First-principles data

[r²SCAN] Hf2AlGe4 (P-4m2): lattice parameter along the a axis = 3.746 angstrom, unit-cell parameter c = 9.292 angstrom
[GGA-PBEsol] Sn₂Ge₈Se₅STe₄ (Amm2) (remark: doubtful: the cell and its end members may not have kept one structure): formation energy referenced to the I4mm phases of SnGe₄Se₃Te₂ and SnGe₄S₃Te₂ = -3.899 meV atom⁻¹
[HSE] MgCu₂SiSe₃Te(0 1 0) (Cm), film thickness 16.3 Å: avg. NN distance rNN = 2.376 angstrom, extent of the slab's atomic coordinates along the surface normal = 16.33 angstrom, minimum interatomic distance = 2.214 angstrom
[r²SCAN] strontium palladium silicide (Sr₃Pd₇Si₂) (C2/m): mean density of states in a window of roughly ±0.4 eV centred on EF = 0.374 states/eV per atom
[GGA-PBEsol] CuBiSF2 (Cmcm): hole conductivity effective mass (directional harmonic mean) = 0.695 m₀, G_VRH = 15.19 GPa, Young's modulus (Voigt–Reuss–Hill average) = 41.23 GPa, Voigt-Reuss-Hill Poisson ratio ν_VRH = 0.357, longitudinal wave speed cL in a polycrystal = 3.233 km s⁻¹
[GGA-PBEsol] scandium indium selenide (Sc₂InSe) (R-3m): mean density of states in a window of roughly ±0.2 eV centred on EF = 0.555 states/eV per atom, mean magnitude of the group velocity on the Fermi surface = 3.763 10⁵ m/s, G_VRH = 38.80 GPa, Young's modulus (Voigt–Reuss–Hill average) = 99.44 GPa, C11 = 125.3 GPa, C12 = 35.65 GPa
[GGA-PBEsol] WCo₃ intermetallic (I4/mmm), Ru_Co (site 3 of 3), 1 of 24 replaced: lattice parameter along the a axis = 3.561 angstrom, unit-cell parameter c = 14.29 angstrom, mean distance between the dopant and its 12 nearest neighbours = 2.554 angstrom, change in average atomic volume = 1.091 %
[r²SCAN] Ba₂PtNi intermetallic (R3m), Va_Ni⁰, 28 atoms per supercell: average nearest-neighbor outward relaxation at the defect site = 0.214 angstrom, maximum host-atom displacement = 0.214 angstrom
[r²SCAN] CuAl₇ intermetallic (P4/mmm), Cu_Al⁰ (site 4 of 4), 32 atoms per supercell: average nearest-neighbor outward relaxation at the defect site = -0.044 angstrom, maximum host-atom displacement = 0.092 angstrom
[vdW-DF-cx] Mg₄Ag₅Zn intermetallic (P4/mmm): mean density of states in a window of roughly ±0.2 eV centred on EF = 0.258 states/eV per atom
[r²SCAN] titanium ruthenium phosphide (TiRuP) (P-62m), (10-10) surface, film thickness 5.4 Å: surface energy γ = 2.52 J m⁻²
[SCAN+rVV10] CdHg2Te3 (Pm), Tl substituting for Hg (site 3 of 4), 1 in 8 (remark: doubtful: it includes the strain energy of another functional's geometry): ΔE_sub = 0.49 eV
[HSE] Mg₃Ga₂GeO₈ (Cm): calculated widest gap in the density of states around EF = 4.024 eV, calculated E_gap (HOMO-LUMO) = 4.024 eV
[r²SCAN] Ti₃Co₂Ga₃ intermetallic (P-62m), (10-10) surface, film thickness 5.7 Å: mean density of states in a window of roughly ±0.2 eV centred on EF = 0.697 states/eV per atom
[GGA-PBEsol] GaAl6As7 (R3), neutral Al vacancy (site 1 of 2), 56-atom cell (remark: doubtful: the moment doesn't fit the electron count, so bands are partly filled on this k-mesh): total spin magnetic moment of the cell = 0.686 μB, maximum site-projected spin moment = 0.144 μB
[r²SCAN] YIrGa intermetallic (Pnma), (0 0 1) surface, film thickness 11.5 Å: WF = 2.99 eV